Calculated properties

Within MACE-MPA-0 (machine-learned potential), orthorhombic Sc3Ge4 (Cmcm) is found to have a lowest optical phonon at the zone centre (negative if imaginary) of 57.49 cm⁻¹. hexagonal CrP2 (P-6m2) was studied in GGA-PBEsol, where its lowest optical phonon at the zone centre (negative if imaginary) equals 301.8 cm⁻¹. Mo3Mn5 (P4/mmm) was studied in PET-OMat-S (machine-learned potential), where its lowest optical phonon at the zone centre (negative if imaginary) equals 73.39 cm⁻¹. tetragonal Pd3Zn2In (P4/mmm) was studied in GGA-PBEsol, where its lowest optical phonon at the zone centre (negative if imaginary) equals 79.28 cm⁻¹.